Calculated properties

hexagonal GaN, zirconium at the gallium position (ZrGa), defect charge +1, conc. 1E20 cm-3, w/o free-carrier scattering, directional avg. / PBEsol (partly with r2SCAN force constants) + T-matrix and Boltzmann transport (remark: the same calculation in r2SCAN missed its lab check on dopants that give free carriers; the defect's scattering is probably a little low; from a small supercell, whose images affect the defect strongly) / lattice thermal conductivity at 200 K: 211 W/(m K) / lattice thermal conductivity at 400 K: 112 W/(m K) / lattice thermal conductivity at 600 K: 76.5 W/(m K)
an isolated pair of neutral Be and Cu atoms, lowest electronic state found, spin-unrestricted / scalar-relativistic r2SCAN / net number of unpaired spins (1.4 Å apart): 1 / net number of unpaired spins (1.5 Å apart): 1 / net number of unpaired spins (1.6 Å apart): 1 / net number of unpaired spins (1.8 Å apart): 1
self-trapped holes (a peroxide at charge +2) in amorphous In-Zn oxide (In:Zn = 1:5), on atoms within a few Å of an O site at the top of the valence band, originally bonded to Zn at 1.93 Å, Zn at 1.94 Å, Zn at 1.97 Å, Zn at 2.49 Å, Fermi level at the conduction band minimum, against the perfect film / HSE06 hybrid DFT (remark: a learned potential made the glass; not checked against measurements, and a related check on crystals missed; a single hole may be bound too weakly; one site in one model) / formation energy (charge +1): 1.70 eV
the aqueous cleavage of the Si-N bond of Si(NH2)-NH at a corner of the cage Si4(NH)6, whose other corners bear H (a cluster model of silicon nitride) by H3PO4, 3 further explicit waters, etchant at 1 mol/L, direct path with no adduct / B3LYP-D4/C-PCM (remark: this method missed its lab check; ωB97M-V's Si-N barriers are far below those from measured etch rates) / Gibbs energy rise at 25 °C (between the two points that set ωB97M-V's barrier): 25.2 kJ/mol
bare α-Al2O3(0001), ligand transfer O* + COCl2 → O-COCl* + Cl*, which hands Cl to a top Al atom (originally bonded to 3 O), 1.37 nm² cell / HSE06-D3(BJ)//r2SCAN+rVV10 (remark: not checked against measurements; the barrier may be largely the molecule's release from another site) / activation barrier (from the adsorbed state): 0.83 eV / transition-state energy (relative to the separated reactants): -0.21 eV / reverse barrier: 2.23 eV
anatase TiO2 with 2 Sc for Ti and 2 Cl for O in 8 formula units, lowest arrangement found, stress-free, space group P1 / r2SCAN+rVV10 (remark: not checked against measurements) / mean bond length of Ti: 1.918 Å / effective coordination number of Ti: 5.3 / mean bond length of Sc: 2.028 Å / effective coordination number of Sc: 4.1
gas-phase reaction Ru(PhEt)(chd) → Ru(chd) + PhEt, PhEt: ethylbenzene, chd: 1,3-cyclohexadiene / a collision-limit estimate on r2SCAN-D4//PBE0-D3(BJ) with Lindemann falloff (remark: not checked against measurements) / log10 of an upper bound on the rate constant in s⁻¹ (300 °C, in 100 Pa of N2): -8.2
amorphous InGaZnO4 of low density (5.53 g/cm³), In atom (neighbours O at 2.05, 2.06, 2.08 and 2.09 Å; nearest metal In at 3.21 Å; 2.26 Å from the defect) at an O vacancy (charge +1; the missing O was bonded to 1 In, 1 Ga and 1 Zn; nearest metals Ga at 1.7 Å, Zn at 1.9 Å, In at 2.3 Å, Ga at 2.8 Å and Ga at 3.3 Å) / r2SCAN meta-GGA (remark: a learned potential made the glass; this form is never the stable one in HSE06) / net s spin on the atom (in its PAW sphere): 0.006 electrons / net p spin on the atom (in its PAW sphere): 0.004 electrons / net d spin on the atom (in its PAW sphere): 0.003 electrons
α-N4Si3 (space group P31c, No. 159), tantalum at the silicon position (TaSi), at the 6c position, 4 × N at ⟨d⟩ = 1.74 Å / r2SCAN with HSE06 band edges (remark: spin-orbit coupling matters here, and is left out; less sure for a partly filled d or f shell; the host's gap may be too narrow; this method missed its lab check) / transition level above valence band (+1/0): 3.59 eV / transition level below conduction band (+1/0): 2.54 eV / transition level above valence band (0/-1): 4.57 eV / transition level below conduction band (0/-1): 1.56 eV
NiAl(110) (clean surface), C atom (in C5CrO5; bonded to O and Cr; one of 4 alike) of reacted Cr(CO)6 (split into C5CrO5 (on Al and Ni) and CO (on Ni)), coverage 1.08 × 10¹⁴ cm⁻² / r2SCAN ΔSCF on r2SCAN+rVV10 geometries (remark: its lab check passed, but had no case like this; other products may be lower) / core-level C 1s binding energy (from the Fermi level, calibrated to one measured line): 285.71 eV
H-terminated Si(111) with one H per top-layer Si atom, etch step (*Si)2SiH2 + H(g) → (*Si)SiH3 + *Si• (H• breaking the Si-Si back bond; once the site has reacted with 1 H2), lateral cell area of 1.15 nm² / r2SCAN+rVV10 / zero-point correction to the reaction energy (from the separated reactants to the product): 0.19 eV
Mo(s) (space group Im-3m), etch reaction Mo(s) + 6 CO(g) → Mo(CO)6(g) / rev-vdW-DF2//r2SCAN+rVV10 (remark: only r2SCAN+rVV10 has a lab check's verdict) / overall reaction energy per atom removed: -5.07 eV
an isolated pair of neutral Ca and Y atoms, lowest electronic state found, spin-unrestricted / scalar-relativistic Hartree-Fock (remark: unlike r2SCAN's) / net number of unpaired spins (0.25 Å apart): 5 / net number of unpaired spins (1.2 Å apart): 5 / net number of unpaired spins (2.2 Å apart): 1 / net number of unpaired spins (2.4 Å apart): 1
gas-phase dissociative ionization e⁻ + SiMe2F(NHSiMe3) → SiMe2(NHSiMe3) + F⁺ + 2 e⁻ / PBE0-D3(BJ)//ωB97X-D3(BJ) (remark: not checked against measurements) / thermochemical threshold energy at 0 K: 24.11 eV
bare Cu(111), C atom (bonded to O and 2 C, and to Cu of the surface; C-O 1.31 Å, C-C 1.40 to 1.53 Å, C-surface Cu 2.36 Å) of intact adsorbed hexafluoroacetylacetone (enol), coverage 1.14 per nm² / RPBE ΔSCF on r2SCAN+rVV10 geometries (remark: not checked against measurements) / core-level C 1s binding-energy shift (relative to C bonded to O and 2 C in gaseous Hhfac, 1.23, 1.43 and 1.54 Å from its heavy neighbours, after adding the adsorbate-free surface's work function): -3.87 eV
perovskite CaTiO3 with 1 N for O and 1 F for O in 8 formula units, lowest arrangement found, stress-free, space group P1, pseudocubic axes a ≤ b ≤ c / r2SCAN+rVV10 (remark: not checked against measurements) / lattice constant a: 3.798 Å / lattice constant b: 3.808 Å / lattice constant c: 3.850 Å / volume per formula unit: 55.68 Å³ / mean bond angle at the anions that join octahedra: 153.8 degrees / largest deviation of a cell angle from 90°: 1.0 degrees